First-principles data

Crystal, Symmetry, System, Functional, Remark, Result
InGaSb2, P-4m2, -, DFT (r2SCAN), -, formation enthalpy -0.2 eV/atom
rhombohedral AsPS6Sr2, "R3, no. 146", -, DD-PBE0, -, computed VBM–CBM gap 3.4 eV
RbLiTlSb, R3m, -, AM05, -, harmonic average of the effective mass of holes over crystal directions 0.416 mₑ; modulus of rigidity (Hill average) 8.68 GPa; modulus of elasticity (Hill average) 21.92 GPa; elastic constant C11 36.07 GPa; elastic constant C12 12.58 GPa
tetragonal Ba4O5Sr, "I4/m, no. 87", -, evGW0@r2SCAN, -, computed Eg (direct) 3.539 eV
Sn2GeSi, Fmm2, -, DFT-PBEsol, without LO-TO splitting, ω_max(Γ) 351 cm⁻¹
NbRh2Pt, P4/mmm, -, DFT-PBEsol, -, formation enthalpy -0.6 eV/atom
hexagonal AuIrO2, "P63/mmc, no. 194", -, SG4, doubtful, direction-averaged optical dielectric constant 13.57; long-wavelength index of refraction (isotropic average) 3.683
CdHg3TeSe3, Cm, -, Stillinger-Weber (force field), -, modulus of rigidity (Hill average) 19.73 GPa; modulus of elasticity (Hill average) 52.24 GPa; largest normal-mode wavenumber at the simulation cell's Brillouin-zone center 230.4 cm⁻¹; ΔE_mix vs. I-42m CdHg3Se4 and I-42m CdHg3Te4 5.857 meV atom⁻¹; Poisson's ratio νH in the Hill approximation 0.324; longitudinal sound speed in the polycrystalline material 3.153 km/s
RbK2ScCl6, R-3, -, DD-PBE0, -, computed Eg (direct) 8.247 eV
Pd2Fe7, P-31m, -, DFT (r2SCAN), -, electronic DOS in a window of about ±0.2 eV centered on the Fermi energy 0.518 states/eV per atom; spin polarization around the Fermi energy -51.89 %; largest on-site spin moment 3.070 μ_B
YHCl2, P63/mmc, on the lattice of LaHCl2, HSE06+D3(BJ), -, computed Eg (direct) 4.938 eV
wurtzite indium monophosphide, -, -, vdW-DF-cx, -, lowest optical-branch frequency at the BZ center (negative for an imaginary mode) 43.19 cm⁻¹